Mg3OSe2 (Immm) was studied in TPSS, where its volume per atom equals 16.9 Å3/atom.
Within DFT-PBEsol, Ga7NP6 (R3m) is found to have a formation energy of -0.32 eV atom⁻¹.
Within M06-SX, NiAs-type MgTe (P63/mmc) is found to have an electron effective mass m* of 0.27 m_e.
Within PET-OMAD-S (machine-learned potential), Nb3Mo3GaGe (R3) is found to have an elastic tensor component C44 of 98.29 GPa, a Poisson's ratio from the Hill-averaged bulk and shear moduli of 0.299, a polycrystalline longitudinal sound velocity of 5.710 km s⁻¹, a polycrystalline transverse sound velocity of 3.060 km s⁻¹ and an elastic-constant Debye temperature T_D of 406.1 K.
Within DFT-PBEsol, Ag3Rh3Ni6Al4 (Cm) is found to have a mass density of 8.790 g/cm³, a ⟨d_NN⟩ of 2.489 Å, a length of lattice vector a of 10.31 Å, a lattice constant b of 7.705 Å, a c lattice constant of 6.984 Å and a β angle of the conventional unit cell of 131.9 °.
TiZr2Se3Te2S (Cm) was studied in r2SCAN+D3(BJ), where its electronic DOS in a window of about ±0.2 eV centered on the Fermi energy equals 0.201 states/eV per atom.
Ti4PbN2 (Cmcm) was studied in DFT-PBEsol, where its electronic DOS in a window of about ±0.4 eV centered on the Fermi energy equals 0.536 states/eV per atom.
Within DFT-PBEsol, RbBrF2 (R-3m) is found to have a formation energy of -1.85 eV atom⁻¹.